Calculated properties

(100) K2LiScCl6 surface (No. 87), 13.8 Å film | HISS | ionization potential 8.44 eV